First-principles data

Calculations on the overall reaction Pt(CH3)2(CO)2(g) + H2(g) = Pt(s) + 2CO(g) + 2CH4(g) with CCSD(T) with measured sublimation enthalpies yield a ΔH_rxn(298 K) of -1.43 eV.
With ωB97M-V with measured sublimation enthalpies and rev-vdW-DF2's formation energy of the solid, we obtain for the reaction Ti(N(CH3)2)3Cp(g) + 25/8 SiH2I2(g) → TiSi(s) + SiI4(g) + 3 CH3NCH2(g) + 5/2 C2H4(g) + 9/8 SiI2(g) + 17/8 H2(g) (remark: this method missed its lab check) a ΔH_rxn(298 K) of 4.71 eV.
With CCSD(T) with measured sublimation enthalpies, we obtain for the reaction Ir(hfac)(CO)2(g) + 1/4 CH3OH(g) → Ir(s) + Hhfac(g) + 9/4 CO(g) (Hhfac: hexafluoroacetylacetone (enol), hfac: hexafluoroacetylacetonate) a ΔH_rxn(298 K) of 1.04 eV.
Calculations on the reaction W((CH3)3CN)2(N(CH3)2)2(g) + 12 HCOOH(g) → W(s) + 24 CO(g) + 27 H2(g) + 2 N2(g) with ωB97M(2) with measured sublimation enthalpies (remark: the same calculation in ωB97M-V missed its lab check) yield a ΔH_rxn(298 K) of 22.57 eV.